4H-SiC (space group P6_3mc), Cu incorporated on the Si sublattice, 4H polytype, hexagonal (h) Si site, neutral, 3 unpaired electrons | PBEsol (partly with r2SCAN force constants) + T-matrix (remark: not checked against measurements; leaves out scattering by the defect's spin or reorientation; from a small supercell, whose images affect the defect strongly) | frequency of resonant phonon scattering: 5.0 THz
cubic diamond (C), Ni at an interstitial site, neutral | r2SCAN + T-matrix (remark: not checked against measurements) | frequency of resonant phonon scattering: 3.0 THz
c-BN, Cu at an interstitial site, charge -1 | PBEsol (partly with r2SCAN force constants) + T-matrix (remark: not checked against measurements; the defect's scattering is probably a little low; a weak resonance can come from the cell's size; from a small supercell, whose images affect the defect strongly) | frequency of resonant phonon scattering: 5.2 THz
GaAs, Si incorporated on the Ga sublattice, charge +1 | HSE06 (partly with r2SCAN force constants) + T-matrix (remark: not checked against measurements; the defect's scattering is probably a little low; a weak resonance can come from the cell's size) | frequency of resonant phonon scattering: 3.6 THz